Calculated properties

Q: What does LAK ΔSCF on r²SCAN geometries give for amorphous InGaZnO4 of low density (4.75 g/cm³) (defect-free, quenched sample 3) (remark: such values missed their lab check; a learned potential made the glass)?
A: The change in the site-averaged binding-energy spacing ΔEB(O 1s − In 3d) on going from crystalline In2O3 to the sample is 0.19 eV, the Δ[EB(O 1s) − EB(Ga 2p)] (mean binding energies, relative to crystalline β-Ga2O3) is -0.24 eV and the change in the site-averaged binding-energy spacing ΔEB(O 1s − Zn 2p) on going from crystalline ZnO to the sample is -0.32 eV.

Task: estimate the LAK ΔSCF on r²SCAN geometries result for amorphous In-Zn oxide (In:Zn = 1:5) (defect-free, quenched sample 1) (remark: such values missed their lab check; a learned potential made the glass).
Answer: change in the site-averaged binding-energy spacing ΔEB(O 1s − In 3d) on going from crystalline In2O3 to the sample -0.08 eV and change in the site-averaged binding-energy spacing ΔEB(O 1s − Zn 2p) on going from crystalline ZnO to the sample -0.35 eV

Q: What does LAK ΔSCF on r²SCAN geometries give for an amorphous multicomponent oxide with In, Ga and Zn cations in a mole ratio of 2:2:1 (no defects, quench #2) (remark: such values missed their lab check; a learned potential made the glass)?
A: The change in the site-averaged binding-energy spacing ΔEB(O 1s − In 3d) on going from crystalline In2O3 to the sample is 0.11 eV, the Δ[EB(O 1s) − EB(Ga 2p)] (mean binding energies, relative to crystalline β-Ga2O3) is -0.27 eV and the change in the site-averaged binding-energy spacing ΔEB(O 1s − Zn 2p) on going from crystalline ZnO to the sample is -0.17 eV.

Q: What does r²SCAN ΔSCF give for an amorphous multicomponent oxide with In, Ga and Zn cations in a mole ratio of 3:1:1 (no defects, quench #1) (remark: such values missed their lab check; a learned potential made the glass)?
A: The change in the site-averaged binding-energy spacing ΔEB(O 1s − In 3d) on going from crystalline In2O3 to the sample is -0.04 eV, the Δ[EB(O 1s) − EB(Ga 2p)] (mean binding energies, relative to crystalline β-Ga2O3) is -0.36 eV and the change in the site-averaged binding-energy spacing ΔEB(O 1s − Zn 2p) on going from crystalline ZnO to the sample is -0.37 eV.

Q: What does HSE06 ΔSCF on r²SCAN geometries give for an amorphous multicomponent oxide with In, Ga and Zn cations in a mole ratio of 4:2:3 (no defects, quench #4) (remark: such values missed their lab check; a learned potential made the glass)?
A: The change in the site-averaged binding-energy spacing ΔEB(O 1s − In 3d) on going from crystalline In2O3 to the sample is 0.07 eV, the Δ[EB(O 1s) − EB(Ga 2p)] (mean binding energies, relative to crystalline β-Ga2O3) is -0.34 eV and the change in the site-averaged binding-energy spacing ΔEB(O 1s − Zn 2p) on going from crystalline ZnO to the sample is -0.33 eV.

Task: estimate the r²SCAN ΔSCF result for a-In-Ga-O (cation ratio In:Ga = 1:2) (no defects, quench #1) (remark: such values missed their lab check; a learned potential made the glass).
Answer: change in the site-averaged binding-energy spacing ΔEB(O 1s − In 3d) on going from crystalline In2O3 to the sample 0.13 eV and Δ[EB(O 1s) − EB(Ga 2p)] (mean binding energies, relative to crystalline β-Ga2O3) -0.31 eV

Q: What does LAK ΔSCF on r²SCAN geometries give for an amorphous multicomponent oxide with In, Ga and Zn cations in a mole ratio of 3:1:2 (no defects, quench #4) (remark: such values missed their lab check; a learned potential made the glass)?
A: The change in the site-averaged binding-energy spacing ΔEB(O 1s − In 3d) on going from crystalline In2O3 to the sample is 0.05 eV, the Δ[EB(O 1s) − EB(Ga 2p)] (mean binding energies, relative to crystalline β-Ga2O3) is -0.31 eV and the change in the site-averaged binding-energy spacing ΔEB(O 1s − Zn 2p) on going from crystalline ZnO to the sample is -0.41 eV.

Task: estimate the r²SCAN ΔSCF result for an amorphous multicomponent oxide with In, Ga and Zn cations in a mole ratio of 1:3:2 (no defects, quench #1) (remark: such values missed their lab check; a learned potential made the glass).
Answer: change in the site-averaged binding-energy spacing ΔEB(O 1s − In 3d) on going from crystalline In2O3 to the sample 0.17 eV, Δ[EB(O 1s) − EB(Ga 2p)] (mean binding energies, relative to crystalline β-Ga2O3) -0.27 eV and change in the site-averaged binding-energy spacing ΔEB(O 1s − Zn 2p) on going from crystalline ZnO to the sample -0.22 eV